Computed values

| formula | symmetry | case | theory | result |
|---|---|---|---|---|
| Ba3Sb2O6 | C2/m | - | r2SCAN shifted to the HSE06 gap | static index of refraction (electronic only) 2.17; ε∞ 4.69; refractive index at 589 nm 2.35; long-wavelength Δn 0.096; optical anisotropy Δn (589 nm) 0.296; absorption threshold for vertical transitions at α = 1 μm⁻¹ 2.10 eV |
| In2Cu5Ba | Immm | - | r2SCAN | interband ε2 at 3 eV 7.7; interband ε2 at 5 eV 4.5 |
| Co3MoTi4 | P4/mmm | - | r2SCAN | EFG tensor eigenvalue Vzz for Mo 4.72 ×10²¹ V/m²; Mo quadrupolar asymmetry parameter ηQ 0.00; Mo quadrupolar coupling constant CQ (absolute value) 2.51 MHz; highest ν_NQR(Mo) 0.753 MHz |
| Au6Ga2Ge | C2/m | - | r2SCAN | plasma energy 6.31 eV; r.m.s. Fermi speed 9.49 ×10⁵ m/s; ρ0λ product 12.2 ×10⁻¹⁶ Ω m²; ωp,min 5.67 eV; ωp,max 7.32 eV; electrical resistivity times electron mean free path (ρ·λ) for transport along the best axis 9.55 ×10⁻¹⁶ Ω m² |
| Cu3Li4O6 | Cm | - | r2SCAN | E_f -1.37 eV/atom |
| PdBaNaH3 | P63/mmc | - | HSE06 | computed band gap Eg 2.34 eV |
| Pd4LaCaSi4 | P4/mmm | - | r2SCAN | density of electronic states at εF 0.51 per eV per atom |
| brownmillerite GaMnCa2O5 | Ima2 | - | r2SCAN+U | mean net atomic charge of Ca from Bader analysis 1.60 e; mean net atomic charge of Mn from Bader analysis 1.80 e; mean net atomic charge of Ga from Bader analysis 1.87 e; mean net atomic charge of O from Bader analysis -1.37 e |
| SnCa4P | P4/mmm | - | r2SCAN | 5s orbital population per Sn atom (occupied states) 1.7; barycentre of the filled part of the Sn 5s band referenced to the Fermi energy -7.40 eV; 5p orbital population per Sn atom (occupied states) 4.6; barycentre of the filled part of the Sn 5p band referenced to the Fermi energy -1.79 eV; 3p orbital population per P atom (occupied states) 4.9; barycentre of the filled part of the P 3p band referenced to the Fermi energy -3.19 eV |
| cubic perovskite BaRuO3 | Pm-3m | - | r2SCAN | reflectance at 450 nm 24 %; reflectance at 550 nm 14 %; reflectance at 633 nm 9 %; reflectance at 650 nm 8 % |
| W5V6Ti | Immm | - | r2SCAN | D(EF) with spin-orbit interaction 0.96 per eV per atom; atomisation energy per atom including spin-orbit effects 5.91 eV/atom |
| Au3Mg5 | I4/mcm | - | r2SCAN | L* (CIELAB colour) 90; colour parameter a* 2; b* value 0.00; CIE 1976 a,b chroma 2 |
| Ru4ScGe3 | I4/mmm | - | r2SCAN | EFG tensor eigenvalue Vzz for Sc -0.32 ×10²¹ V/m²; Sc quadrupolar asymmetry parameter ηQ 0.00; Sc quadrupolar coupling constant CQ (absolute value) 1.69 MHz; highest ν_NQR(Sc) 0.362 MHz; EFG tensor eigenvalue Vzz for Ru -1.33 ×10²¹ V/m²; Ru quadrupolar asymmetry parameter ηQ 0.48 |
| VSb2 | I4/mcm | 121Sb Mössbauer spectrum | r2SCAN | isomer shift (IS) at the Sb site relative to InSb -0.98 mm/s; electric quadrupole interaction parameter eQV_zz for antimony -4.44 mm/s; EFG tensor eigenvalue Vzz for Sb 10.1 ×10²¹ V/m²; Sb quadrupolar asymmetry parameter ηQ 0.48 |
| DyTbI6 | C2 | - | r2SCAN+rVV10 shifted to the HSE06 gap | n(589 nm, E ⊥ ab) 2.15; index of refraction along a at a wavelength of 589 nm 2.20; RI at 589 nm (along b) 2.20 |
| CsLiPu2S4 | Cmcm | - | r2SCAN+rVV10 shifted to the HSE06 gap | index of refraction along a at a wavelength of 589 nm 2.40; RI at 589 nm (along b) 2.35; index of refraction along c at a wavelength of 589 nm 2.47 |